Relaxed structures from a DFT study of the reaction O-H* + AlCl3 → O-AlCl2* + HCl (first ligand exchange) on hydroxylated monoclinic HfO2(-111), with 2.3 terminal OH, 2.3 bridging OH and 2.3 H2O per nm²

They can include metastable forms, forms that only their symmetry keeps from distorting, and reference structures, such as a clean host or a free molecule. Many lattices were held, and may come from another functional. Learned potentials proposed many of the starting structures, and made any amorphous part.

A slab (1 Al, 3 Cl, 24 H, 36 Hf and 84 O atoms), relaxed in r2SCAN+rVV10 with the first 54 atoms held:
148
Lattice="11.8704 0 0 -4.9449 11.0328 0 0 0 27.5" pbc="T T F"
H 5.781 0.335 6.001
H 0.175 4.016 6.001
H 6.436 7.677 6
H 2.74 1.61 6.149
H 3.403 8.965 6.148
O 3.085 2.509 6.249
H 2.27 3.106 6.204
H 9.008 5.277 6.155
H 8.532 6.772 6.205
O 3.746 9.864 6.249
H 2.931 10.46 6.204
O -2.521 6.178 6.25
O 6.57 0.337 6.549
O 7.226 7.679 6.548
O 0.965 4.016 6.55
H 7.351 2.435 6.778
H 1.745 6.111 6.779
H -3.86 9.795 6.774
O 7.866 3.129 7.224
O 2.26 6.805 7.224
O -3.345 10.486 7.223
O 10.631 0.476 7.784
O 5.025 4.154 7.785
O -0.58 7.831 7.784
O 4.208 0.469 7.934
O -1.397 4.146 7.936
O 4.867 7.824 7.935
Hf 9.511 2.274 8.338
Hf 3.906 5.952 8.338
Hf -1.699 9.63 8.337
Hf 3.778 2.548 8.42
Hf -1.828 6.225 8.42
Hf 4.438 9.903 8.42
O 8.237 0.675 8.486
O 2.632 4.353 8.487
O -2.974 8.031 8.483
Hf 6.253 0.118 8.597
O 1.75 1.951 8.561
Hf 0.649 3.796 8.598
O 8.016 5.628 8.565
Hf 6.913 7.473 8.598
O 2.41 9.307 8.561
Hf 0.501 0.396 8.899
Hf 6.766 4.074 8.9
Hf 1.161 7.751 8.899
O 5.815 2.093 9.198
O 0.21 5.771 9.199
O 6.476 9.449 9.198
O -0.583 2.231 9.48
O 5.682 5.909 9.48
O 0.077 9.586 9.479
O 8.479 3.11 9.806
O 2.873 6.789 9.806
O -2.731 10.466 9.805
O 3.744 2.855 10.45
O -1.858 6.536 10.45
O 4.396 10.204 10.46
O 6.619 0.155 10.836
O 1.017 3.849 10.839
O 7.276 7.54 10.836
O 0.202 0.283 11.022
O 6.463 3.968 11.025
O 0.868 7.652 11.019
Hf 5.469 1.992 11.349
Hf 6.116 9.354 11.35
Hf -0.139 5.676 11.352
O 4.204 0.406 11.582
Hf -0.267 2.296 11.612
O -1.4 4.094 11.577
Hf 5.998 5.981 11.639
O 4.863 7.767 11.579
Hf 0.391 9.649 11.618
O 9.649 1.677 11.82
Hf 8.508 3.489 11.801
Hf 2.914 7.178 11.815
O -1.573 9.046 11.828
Hf -2.698 10.85 11.807
O 4.051 5.366 11.861
Hf 8.39 0.095 12.047
Hf 2.789 3.769 12.033
Hf -2.822 7.454 12.024
O 1.767 1.802 12.375
O 8.033 5.502 12.351
O 2.414 9.168 12.401
O 7.242 1.924 12.557
O 1.649 5.639 12.566
O -3.997 9.301 12.611
O 4.479 2.854 12.922
O -1.107 6.602 12.916
O 5.162 10.239 12.948
O -0.23 2.663 13.608
O 0.417 10.025 13.644
O 6.053 6.4 13.657
O 8.848 3.595 13.904
O -2.396 10.909 13.937
O 3.278 7.327 14.003
O 2.404 3.658 14.157
O -3.177 7.363 14.168
O 3.088 11.022 14.211
Hf 1.479 1.728 14.519
Hf 7.761 5.376 14.485
Hf 2.124 9.086 14.542
O 6.467 3.811 14.633
Hf -3.643 9.329 14.747
Hf 7.607 2.022 14.774
O 0.006 5.113 14.84
Hf 1.994 5.653 14.757
O 0.893 7.497 14.773
O 0.231 0.146 14.911
Hf 4.479 3.221 14.946
Hf -1.135 6.914 14.946
O 5.65 1.401 15.01
Hf 5.148 10.68 14.97
Hf -1.264 3.539 15.078
O 6.258 8.789 15.122
Hf -0.621 10.877 15.114
Hf 4.997 7.131 15.203
O 9.672 1.656 15.292
O 4.029 5.243 15.304
O -1.641 8.99 15.467
O 3.221 1.621 15.619
O -2.363 5.329 15.614
O 3.83 9.051 15.871
O 6.696 6.167 16.141
O 0.391 2.703 16.162
O 0.95 9.896 16.18
H 0.906 3.408 16.602
O 7.535 2.468 16.78
O 1.632 5.36 16.783
H 7.08 6.448 16.976
O -3.685 9.225 16.98
H 1.413 10.144 17.003
H 6.113 2.984 17.125
O 5.169 3.378 17.076
H 0.37 6.308 17.131
O -0.411 6.96 17.094
O 5.111 10.759 17.104
H 0 7.834 17.187
H 5.278 4.322 17.265
H 8.1 2.01 17.41
H 2.385 5.482 17.374
H -2.835 9.028 17.392
H 10.649 0.251 17.647
H 7.462 9.2 17.663
Al 4.332 9.252 17.692
Cl 4.225 6.951 17.756
Cl 2.585 9.876 18.799
Cl 6.075 9.052 19.155

A slab (24 H, 36 Hf and 84 O atoms), relaxed in r2SCAN+rVV10 with the first 54 atoms held:
144
Lattice="11.8704 0 0 -4.9449 11.0328 0 0 0 27.5" pbc="T T F"
H 5.781 0.335 6.001
H 0.175 4.016 6.002
H 6.436 7.677 6
H 2.74 1.61 6.149
H 3.403 8.965 6.148
O 3.085 2.509 6.249
H 2.27 3.106 6.204
H 9.008 5.277 6.155
H 8.532 6.772 6.204
O 3.746 9.864 6.249
H 2.93 10.46 6.204
O -2.521 6.178 6.25
O 6.57 0.337 6.549
O 7.226 7.679 6.548
O 0.964 4.016 6.55
H 7.351 2.435 6.778
H 1.745 6.111 6.779
H -3.86 9.795 6.774
O 7.866 3.129 7.224
O 2.26 6.805 7.224
O -3.345 10.486 7.223
O 10.631 0.476 7.784
O 5.026 4.154 7.785
O -0.58 7.831 7.784
O 4.208 0.469 7.934
O -1.398 4.146 7.936
O 4.867 7.824 7.936
Hf 9.511 2.274 8.338
Hf 3.906 5.952 8.338
Hf -1.699 9.63 8.337
Hf 3.778 2.548 8.42
Hf -1.828 6.225 8.42
Hf 4.438 9.903 8.42
O 8.237 0.675 8.486
O 2.632 4.353 8.487
O -2.974 8.031 8.483
Hf 6.253 0.118 8.598
O 1.75 1.951 8.561
Hf 0.649 3.796 8.598
O 8.016 5.628 8.565
Hf 6.913 7.473 8.598
O 2.41 9.307 8.561
Hf 0.501 0.396 8.9
Hf 6.766 4.074 8.9
Hf 1.161 7.751 8.899
O 5.815 2.093 9.198
O 0.21 5.771 9.199
O 6.476 9.449 9.198
O -0.583 2.231 9.48
O 5.682 5.909 9.48
O 0.077 9.586 9.479
O 8.479 3.11 9.806
O 2.873 6.789 9.806
O -2.731 10.466 9.805
O 3.741 2.837 10.452
O -1.867 6.536 10.472
O 4.402 10.199 10.453
O 6.616 0.165 10.827
O 1.01 3.86 10.845
O 7.287 7.516 10.86
O 0.199 0.285 11.02
O 6.468 3.975 11.024
O 0.871 7.646 11.024
Hf 5.469 1.991 11.353
Hf -0.179 5.69 11.374
Hf 6.139 9.35 11.355
O 4.206 0.414 11.607
Hf -0.27 2.302 11.607
O -1.413 4.086 11.571
Hf 6.001 5.978 11.647
O 4.874 7.772 11.593
Hf 0.395 9.647 11.608
O 9.649 1.687 11.829
Hf 8.504 3.492 11.809
O 4.023 5.37 11.81
Hf 2.928 7.194 11.794
O -1.56 9.034 11.824
Hf -2.702 10.832 11.805
Hf 8.394 0.1 12.026
Hf 2.795 3.762 12.009
Hf -2.788 7.435 12.101
O 1.755 1.805 12.361
O 8.023 5.49 12.406
O 2.426 9.176 12.383
O 7.226 1.939 12.559
O 1.631 5.634 12.59
O -3.969 9.284 12.583
O 4.513 2.938 12.928
O 5.159 10.267 12.926
O -1.08 6.541 12.995
O -0.221 2.735 13.619
O 0.411 9.979 13.619
O 5.955 6.264 13.677
O 8.811 3.53 13.928
O 3.246 7.275 13.931
O -2.393 10.942 13.924
O 2.42 3.654 14.143
O 8.032 0.018 14.165
O -3.18 7.347 14.241
Hf 1.474 1.701 14.491
Hf 7.74 5.382 14.529
Hf 2.122 9.079 14.525
Hf 1.971 5.667 14.625
O 0.205 0.147 14.768
O 5.58 1.429 14.839
Hf 7.571 1.982 14.774
Hf -3.623 9.332 14.791
O 6.473 3.814 14.921
O 6.234 8.777 14.928
Hf 4.459 3.243 14.963
O 0.934 7.48 14.991
Hf 5.115 10.604 14.952
Hf -1.28 3.497 15.112
Hf -0.626 10.867 15.065
O 0.142 5.061 15.235
Hf -1.123 6.922 15.222
Hf 4.976 7.213 15.196
O -1.583 9.039 15.406
O 9.62 1.65 15.469
O 3.817 5.299 15.538
O 9.504 5.234 15.598
O 3.842 9.056 15.643
O 3.195 1.645 15.656
O 6.703 6.305 16.147
O 0.324 2.502 16.212
O 1.044 10.079 16.172
H 1.56 10.813 16.563
H 0.834 3.124 16.743
H 7.174 6.936 16.712
O 7.232 1.646 16.82
O -3.912 9.209 16.838
O 5.829 10.682 17.118
H 11.125 0.553 17.166
H 5.947 2.537 17.166
O 5.051 3.021 17.164
O -1.008 7.014 17.208
H 6.648 10.086 17.18
H 8.025 1.663 17.365
O 4.608 7.352 17.445
H -3.121 9.082 17.371
H 4.421 2.389 17.532
H -0.585 7.804 17.558
H 3.925 8.026 17.576
H 4.333 6.514 17.839

A slab (1 Al, 2 Cl, 23 H, 36 Hf and 84 O atoms), relaxed in r2SCAN+rVV10 with the first 54 atoms held:
146
Lattice="11.8704 0 0 -4.9449 11.0328 0 0 0 27.5" pbc="T T F"
H 5.781 0.335 6.001
H 0.175 4.016 6.001
H 6.436 7.677 6
H 2.74 1.61 6.149
H 3.403 8.965 6.148
O 3.085 2.509 6.249
H 2.27 3.106 6.204
H 9.008 5.277 6.155
H 8.532 6.772 6.205
O 3.746 9.864 6.249
H 2.931 10.46 6.204
O -2.521 6.178 6.25
O 6.57 0.337 6.549
O 7.226 7.679 6.548
O 0.965 4.016 6.55
H 7.351 2.435 6.778
H 1.745 6.111 6.779
H -3.86 9.795 6.774
O 7.866 3.129 7.224
O 2.26 6.805 7.224
O -3.345 10.486 7.223
O 10.631 0.476 7.784
O 5.025 4.154 7.785
O -0.58 7.831 7.784
O 4.208 0.469 7.934
O -1.397 4.146 7.936
O 4.867 7.824 7.935
Hf 9.511 2.274 8.338
Hf 3.906 5.952 8.338
Hf -1.699 9.63 8.337
Hf 3.778 2.548 8.42
Hf -1.828 6.225 8.42
Hf 4.438 9.903 8.42
O 8.237 0.675 8.486
O 2.632 4.353 8.487
O -2.974 8.031 8.483
Hf 6.253 0.118 8.597
O 1.75 1.951 8.561
Hf 0.649 3.796 8.598
O 8.016 5.628 8.565
Hf 6.913 7.473 8.598
O 2.41 9.307 8.561
Hf 0.501 0.396 8.899
Hf 6.766 4.074 8.9
Hf 1.161 7.751 8.899
O 5.815 2.093 9.198
O 0.21 5.771 9.199
O 6.476 9.449 9.198
O -0.583 2.231 9.48
O 5.682 5.909 9.48
O 0.077 9.586 9.479
O 8.479 3.11 9.806
O 2.873 6.789 9.806
O -2.731 10.466 9.805
O 3.736 2.848 10.456
O -1.866 6.517 10.457
O 4.402 10.2 10.463
O 6.617 0.157 10.838
O 1.01 3.84 10.836
O 7.278 7.536 10.839
O 0.209 0.285 11.023
O 6.466 3.97 11.02
O 0.866 7.646 11.02
Hf 5.46 1.999 11.355
Hf -0.139 5.67 11.357
Hf 6.119 9.351 11.354
O 4.204 0.413 11.603
Hf -0.266 2.291 11.614
O -1.395 4.09 11.619
Hf 5.996 5.979 11.62
O 4.86 7.773 11.591
Hf 0.393 9.645 11.613
O 9.643 1.68 11.804
Hf 8.506 3.487 11.807
O 4.042 5.362 11.822
Hf 2.905 7.162 11.817
O -1.578 9.045 11.805
Hf -2.697 10.849 11.808
Hf 8.39 0.098 12.04
Hf 2.785 3.775 12.041
Hf -2.814 7.449 12.035
O 1.767 1.809 12.396
O 8.022 5.493 12.374
O 2.427 9.157 12.399
O 7.234 1.934 12.556
O 1.63 5.613 12.571
O -3.989 9.295 12.613
O 4.501 2.922 12.93
O -1.083 6.619 12.928
O 5.194 10.28 12.955
O -0.255 2.589 13.631
O 6.01 6.373 13.631
O 0.39 9.972 13.625
O 8.824 3.552 13.923
O -2.406 10.911 13.934
O 3.221 7.215 13.959
O 2.427 3.666 14.189
O -3.159 7.351 14.171
O 3.082 11.031 14.169
Hf 1.472 1.701 14.542
Hf 7.729 5.383 14.51
Hf 2.125 9.06 14.531
Hf 7.588 1.973 14.772
O 6.486 3.803 14.801
O -0.005 5.082 14.834
Hf 1.984 5.641 14.799
Hf -3.624 9.317 14.757
O 5.597 1.416 14.875
O 0.889 7.486 14.921
O 0.257 0.117 15.031
Hf 4.466 3.221 14.969
Hf -1.122 6.901 14.968
O 6.289 8.776 15.039
Hf 5.117 10.593 14.979
Hf -1.28 3.502 15.076
Hf -0.614 10.863 15.095
Hf 4.987 7.159 15.153
O 9.632 1.63 15.417
O 4.02 5.292 15.484
O -1.607 9.003 15.47
O 3.219 1.619 15.637
O 9.483 5.301 15.617
O 3.878 9.003 15.597
O 6.708 6.264 16.124
O 0.384 2.697 16.184
O 1.06 10.06 16.159
H 0.894 3.421 16.599
H 1.57 10.767 16.597
O 7.275 1.709 16.816
O 1.625 5.325 16.833
O -3.72 8.665 16.917
O 5.164 3.227 17.129
H 5.982 2.632 17.177
H 0.307 6.213 17.2
O -0.556 6.739 17.153
H -2.792 8.714 17.195
O 5.402 10.72 17.24
H 5.495 4.126 17.274
H 11.137 0.208 17.439
H 8.067 1.681 17.363
H 2.402 5.355 17.401
Al 7.271 7.213 17.452
H -1.213 6.291 17.707
H 5.48 9.856 17.692
Cl 5.315 7.774 18.255
Cl 8.491 6.209 18.882

A slab (1 Al, 2 Cl, 23 H, 36 Hf and 84 O atoms), relaxed in r2SCAN+rVV10 with the first 54 atoms held:
146
Lattice="11.8704 0 0 -4.9449 11.0328 0 0 0 27.5" pbc="T T F"
H 5.781 0.335 6.001
H 0.175 4.016 6.001
H 6.436 7.677 6
H 2.74 1.61 6.149
H 3.403 8.965 6.148
O 3.085 2.509 6.249
H 2.27 3.106 6.204
H 9.008 5.277 6.155
H 8.532 6.772 6.205
O 3.746 9.864 6.249
H 2.931 10.46 6.204
O -2.521 6.178 6.25
O 6.57 0.337 6.549
O 7.226 7.679 6.548
O 0.965 4.016 6.55
H 7.351 2.435 6.778
H 1.745 6.111 6.779
H -3.86 9.795 6.774
O 7.866 3.129 7.224
O 2.26 6.805 7.224
O -3.345 10.486 7.223
O 10.631 0.476 7.784
O 5.025 4.154 7.785
O -0.58 7.831 7.784
O 4.208 0.469 7.934
O -1.397 4.146 7.936
O 4.867 7.824 7.935
Hf 9.511 2.274 8.338
Hf 3.906 5.952 8.338
Hf -1.699 9.63 8.337
Hf 3.778 2.548 8.42
Hf -1.828 6.225 8.42
Hf 4.438 9.903 8.42
O 8.237 0.675 8.486
O 2.632 4.353 8.487
O -2.974 8.031 8.483
Hf 6.253 0.118 8.597
O 1.75 1.951 8.561
Hf 0.649 3.796 8.598
O 8.016 5.628 8.565
Hf 6.913 7.473 8.598
O 2.41 9.307 8.561
Hf 0.501 0.396 8.899
Hf 6.766 4.074 8.9
Hf 1.161 7.751 8.899
O 5.815 2.093 9.198
O 0.21 5.771 9.199
O 6.476 9.449 9.198
O -0.583 2.231 9.48
O 5.682 5.909 9.48
O 0.077 9.586 9.479
O 8.479 3.11 9.806
O 2.873 6.789 9.806
O -2.731 10.466 9.805
O 3.743 2.849 10.459
O -1.867 6.534 10.454
O 4.403 10.206 10.455
O 6.618 0.18 10.84
O 1.013 3.837 10.835
O 7.279 7.519 10.834
O 0.205 0.292 11.022
O 6.474 3.965 11.024
O 0.86 7.651 11.022
Hf 5.458 1.998 11.356
Hf -0.144 5.678 11.353
Hf 6.127 9.35 11.355
O 4.2 0.416 11.586
Hf -0.267 2.295 11.611
O -1.403 4.091 11.583
Hf 6.001 5.973 11.613
O 4.867 7.769 11.594
Hf 0.389 9.662 11.635
O 9.638 1.688 11.814
Hf 8.513 3.493 11.806
O 4.044 5.359 11.812
Hf 2.902 7.164 11.801
O -1.56 9.04 11.834
Hf -2.698 10.839 11.818
Hf 8.395 0.098 12.031
Hf 2.787 3.78 12.036
Hf -2.82 7.454 12.039
O 1.767 1.807 12.388
O 8.034 5.487 12.39
O 2.426 9.171 12.362
O 7.226 1.939 12.607
O 1.63 5.614 12.552
O -3.975 9.292 12.569
O 4.519 2.909 12.948
O -1.113 6.581 12.931
O 5.167 10.272 12.933
O -0.26 2.655 13.622
O 6.028 6.326 13.624
O 0.424 10.065 13.654
O 8.831 3.554 13.931
O 3.24 7.231 13.918
O -2.361 10.902 13.96
O 8.047 0.003 14.181
O 2.422 3.695 14.168
O -3.175 7.358 14.19
Hf 1.474 1.71 14.504
Hf 7.746 5.388 14.523
Hf 2.151 9.048 14.481
O 0.883 7.48 14.741
O 0.225 0.149 14.824
Hf 7.595 1.973 14.758
Hf 1.986 5.659 14.777
Hf -3.606 9.335 14.797
O 6.513 3.812 14.887
O 0.002 5.092 14.917
O 6.273 8.781 14.904
Hf 4.456 3.257 14.977
Hf -1.134 6.91 14.965
Hf 5.133 10.58 14.968
O 5.637 1.431 15.077
Hf -1.276 3.517 15.097
Hf 4.995 7.193 15.086
Hf -0.612 10.859 15.195
O 4.033 5.321 15.437
O 9.59 1.644 15.5
O -1.573 8.972 15.468
O 3.213 1.668 15.571
O 9.484 5.304 15.632
O 3.887 8.981 15.619
O 1.091 9.829 16.13
O 0.371 2.644 16.184
O 6.643 6.339 16.187
H 0.891 3.322 16.649
H 7.159 7.022 16.65
O 1.689 5.475 16.829
O -3.935 9.145 16.844
H 1.562 10.281 16.837
O 7.344 1.694 16.959
O 4.957 3.35 17.147
O -0.422 6.978 17.109
O 5.818 10.632 17.131
H 11.111 0.497 17.244
H 0.398 6.386 17.173
H -0.093 7.885 17.209
H 6.638 10.031 17.182
H 5.279 4.252 17.283
H 8.186 1.664 17.429
H 2.476 5.459 17.383
H -3.158 9.163 17.413
Al 5.869 2.053 17.907
Cl 4.478 0.369 18.02
Cl 6.541 2.561 19.842

A slab (1 Al, 2 Cl, 23 H, 36 Hf and 84 O atoms), relaxed in r2SCAN+rVV10 with the first 54 atoms held:
146
Lattice="11.8704 0 0 -4.9449 11.0328 0 0 0 27.5" pbc="T T F"
H 5.781 0.335 6.001
H 0.175 4.016 6.001
H 6.436 7.677 6
H 2.74 1.61 6.149
H 3.403 8.965 6.148
O 3.085 2.509 6.249
H 2.27 3.106 6.204
H 9.008 5.277 6.155
H 8.532 6.772 6.205
O 3.746 9.864 6.249
H 2.931 10.46 6.204
O -2.521 6.178 6.25
O 6.57 0.337 6.549
O 7.226 7.679 6.548
O 0.965 4.016 6.55
H 7.351 2.435 6.778
H 1.745 6.111 6.779
H -3.86 9.795 6.774
O 7.866 3.129 7.224
O 2.26 6.805 7.224
O -3.345 10.486 7.223
O 10.631 0.476 7.784
O 5.025 4.154 7.785
O -0.58 7.831 7.784
O 4.208 0.469 7.934
O -1.397 4.146 7.936
O 4.867 7.824 7.935
Hf 9.511 2.274 8.338
Hf 3.906 5.952 8.338
Hf -1.699 9.63 8.337
Hf 3.778 2.548 8.42
Hf -1.828 6.225 8.42
Hf 4.438 9.903 8.42
O 8.237 0.675 8.486
O 2.632 4.353 8.487
O -2.974 8.031 8.483
Hf 6.253 0.118 8.597
O 1.75 1.951 8.561
Hf 0.649 3.796 8.598
O 8.016 5.628 8.565
Hf 6.913 7.473 8.598
O 2.41 9.307 8.561
Hf 0.501 0.396 8.899
Hf 6.766 4.074 8.9
Hf 1.161 7.751 8.899
O 5.815 2.093 9.198
O 0.21 5.771 9.199
O 6.476 9.449 9.198
O -0.583 2.231 9.48
O 5.682 5.909 9.48
O 0.077 9.586 9.479
O 8.479 3.11 9.806
O 2.873 6.789 9.806
O -2.731 10.466 9.805
O 3.736 2.849 10.456
O -1.865 6.521 10.455
O 4.404 10.203 10.461
O 6.615 0.16 10.836
O 1.012 3.837 10.835
O 7.278 7.538 10.839
O 0.209 0.286 11.024
O 6.465 3.971 11.021
O 0.865 7.645 11.02
Hf 5.46 1.999 11.355
Hf -0.138 5.67 11.352
Hf 6.119 9.352 11.355
O 4.201 0.414 11.597
Hf -0.266 2.293 11.617
O -1.395 4.09 11.612
Hf 5.996 5.98 11.624
O 4.86 7.773 11.588
Hf 0.392 9.647 11.61
O 9.645 1.683 11.806
Hf 8.506 3.49 11.808
O 4.043 5.36 11.824
Hf 2.907 7.159 11.815
O -1.577 9.044 11.81
Hf -2.699 10.848 11.809
Hf 8.39 0.104 12.036
Hf 2.785 3.773 12.042
Hf -2.816 7.449 12.031
O 1.765 1.806 12.4
O 8.025 5.494 12.372
O 2.429 9.16 12.387
O 7.234 1.937 12.555
O 1.63 5.61 12.568
O -3.99 9.295 12.616
O 4.498 2.912 12.934
O -1.089 6.607 12.923
O 5.193 10.285 12.952
O -0.252 2.607 13.635
O 6.015 6.376 13.633
O 0.396 9.996 13.619
O 8.83 3.555 13.926
O -2.406 10.904 13.938
O 3.236 7.219 13.954
O 8.025 0.006 14.164
O 2.425 3.669 14.191
O -3.154 7.355 14.169
Hf 1.471 1.704 14.544
Hf 7.73 5.384 14.511
Hf 2.133 9.062 14.505
Hf 7.591 1.975 14.777
O 6.487 3.799 14.788
Hf 1.992 5.648 14.792
O 0.89 7.497 14.837
Hf -3.628 9.312 14.769
O 5.603 1.41 14.898
O 0 5.095 14.874
O 0.258 0.118 15.034
Hf 4.47 3.224 14.971
Hf -1.131 6.893 14.956
O 6.286 8.78 15.03
Hf 5.117 10.599 14.975
Hf -1.28 3.508 15.09
Hf -0.62 10.867 15.088
Hf 4.989 7.163 15.166
O 9.636 1.633 15.418
O 4.024 5.287 15.473
O -1.606 9.006 15.496
O 3.218 1.621 15.634
O -2.377 5.308 15.616
O 3.872 9.016 15.584
O 6.714 6.249 16.115
O 0.388 2.694 16.188
O 1.033 10.009 16.179
H 0.894 3.408 16.619
H 1.551 10.706 16.622
O 7.285 1.726 16.822
O 1.648 5.413 16.834
O -3.755 8.63 16.928
O 5.168 3.228 17.128
O -0.449 6.96 17.122
H 5.991 2.636 17.176
H 0.345 6.334 17.183
H -0.064 7.846 17.211
H -2.84 8.67 17.243
O 5.392 10.71 17.238
H 5.49 4.126 17.294
H 8.075 1.714 17.373
H 2.427 5.426 17.401
H 11.135 0.178 17.455
Al 7.227 7.18 17.476
H 5.443 9.837 17.674
Cl 5.181 7.734 18.107
Cl 8.268 6.218 19.028

A slab (1 Al, 2 Cl, 23 H, 36 Hf and 84 O atoms), relaxed in r2SCAN+rVV10 with the first 54 atoms held:
146
Lattice="11.8704 0 0 -4.9449 11.0328 0 0 0 27.5" pbc="T T F"
H 5.781 0.335 6.001
H 0.175 4.016 6.002
H 6.436 7.677 6
H 2.74 1.61 6.149
H 3.403 8.965 6.148
O 3.085 2.509 6.249
H 2.27 3.106 6.204
H 9.008 5.277 6.155
H 8.532 6.772 6.204
O 3.746 9.864 6.249
H 2.93 10.46 6.204
O -2.521 6.178 6.25
O 6.57 0.337 6.549
O 7.226 7.679 6.548
O 0.964 4.016 6.55
H 7.351 2.435 6.778
H 1.745 6.111 6.779
H -3.86 9.795 6.774
O 7.866 3.129 7.224
O 2.26 6.805 7.224
O -3.345 10.486 7.223
O 10.631 0.476 7.784
O 5.026 4.154 7.785
O -0.58 7.831 7.784
O 4.208 0.469 7.934
O -1.398 4.146 7.936
O 4.867 7.824 7.936
Hf 9.511 2.274 8.338
Hf 3.906 5.952 8.338
Hf -1.699 9.63 8.337
Hf 3.778 2.548 8.42
Hf -1.828 6.225 8.42
Hf 4.438 9.903 8.42
O 8.237 0.675 8.486
O 2.632 4.353 8.487
O -2.974 8.031 8.483
Hf 6.253 0.118 8.598
O 1.75 1.951 8.561
Hf 0.649 3.796 8.598
O 8.016 5.628 8.565
Hf 6.913 7.473 8.598
O 2.41 9.307 8.561
Hf 0.501 0.396 8.9
Hf 6.766 4.074 8.9
Hf 1.161 7.751 8.899
O 5.815 2.093 9.198
O 0.21 5.771 9.199
O 6.476 9.449 9.198
O -0.583 2.231 9.48
O 5.682 5.909 9.48
O 0.077 9.586 9.479
O 8.479 3.11 9.806
O 2.873 6.789 9.806
O -2.731 10.466 9.805
O 3.743 2.852 10.456
O -1.862 6.527 10.459
O 4.399 10.21 10.454
O 6.618 0.164 10.834
O 1.012 3.858 10.841
O 7.278 7.514 10.835
O 0.2 0.295 11.023
O 6.47 3.969 11.022
O 0.869 7.643 11.024
Hf 5.466 1.995 11.355
Hf -0.147 5.675 11.355
Hf 6.122 9.355 11.353
O 4.207 0.414 11.595
Hf -0.271 2.306 11.635
O -1.404 4.093 11.587
Hf 5.998 5.972 11.611
O 4.863 7.769 11.586
Hf 0.396 9.65 11.612
O 9.651 1.684 11.833
Hf 8.513 3.483 11.817
O 4.032 5.366 11.814
Hf 2.908 7.171 11.806
O -1.561 9.036 11.812
Hf -2.703 10.841 11.801
Hf 8.391 0.099 12.039
Hf 2.79 3.775 12.031
Hf -2.818 7.456 12.036
O 1.765 1.816 12.363
O 8.033 5.484 12.389
O 2.43 9.164 12.391
O 7.235 1.937 12.57
O 1.62 5.616 12.607
O -3.975 9.291 12.552
O 4.507 2.919 12.933
O -1.085 6.587 12.948
O 5.154 10.26 12.931
O 6.003 6.328 13.623
O 0.422 10.002 13.623
O -0.237 2.708 13.655
O 3.226 7.23 13.932
O -2.366 10.908 13.917
O 8.848 3.546 13.96
O 8.035 0.002 14.188
O 2.441 3.679 14.181
O -3.182 7.372 14.168
Hf 1.491 1.692 14.482
Hf 7.739 5.387 14.505
Hf 2.14 9.066 14.524
O 0.223 0.124 14.744
Hf 7.603 1.979 14.797
O 6.492 3.825 14.832
Hf 1.989 5.65 14.759
Hf -3.62 9.335 14.777
O 5.611 1.425 14.9
O 0.907 7.489 14.888
O 6.266 8.769 14.913
Hf 4.473 3.224 14.968
Hf -1.149 6.934 14.978
Hf 5.13 10.588 14.966
O 0.031 5.108 15.076
Hf 4.989 7.194 15.097
Hf -0.61 10.87 15.085
Hf -1.273 3.503 15.195
O -1.573 8.998 15.439
O 9.635 1.617 15.471
O 3.984 5.32 15.502
O 3.226 1.624 15.619
O -2.393 5.345 15.572
O 3.879 8.982 15.632
O 0.43 2.473 16.13
O 6.638 6.326 16.184
O 1.04 10.02 16.185
H 7.158 7.009 16.643
H 1.555 10.709 16.643
O 7.269 1.769 16.842
H 0.899 2.925 16.839
O -3.921 9.141 16.827
O 1.738 5.373 16.96
O 5.153 3.265 17.135
O -0.649 7.026 17.148
O 5.844 10.65 17.109
H 11.12 0.524 17.211
H 5.97 2.662 17.183
H 6.662 10.055 17.171
H 5.504 4.16 17.256
H -0.332 7.929 17.284
H 8.046 1.788 17.411
H 2.581 5.34 17.428
H -3.134 9.128 17.382
Al 0.265 5.733 17.91
Cl -1.122 4.047 18.025
Cl 0.941 6.246 19.842
